DFT results

Ca6N2Se3 [R-3c] by DFT-r2SCAN → maximum phonon wavenumber 555 cm^-1, highest long-wavelength LO phonon frequency ωLO 555 cm^-1, mean phonon frequency 209 cm^-1, θD (from mean phonon frequency) 402 K, widest gap in the phonon density of states 15 cm^-1, vibrational energy at 0 K 39.0 meV atom⁻¹